Calculated properties

[r2SCAN meta-GGA] Si (Fd-3m) with Mg on 1.56% of the Si sites (7.7×10²⁰ cm⁻³), periodic array of neutral dopants, at the undoped r2SCAN lattice, site symmetry -43m (remark: not checked against measurements): mean nearest-neighbor distance of Mg = 2.550 Å, displacement of Mg from the lattice site = 0.00 Å, magnetic moment per dopant = 1.5 μB, mean nearest-neighbor distance of the replaced atom in the undoped host = 2.357 Å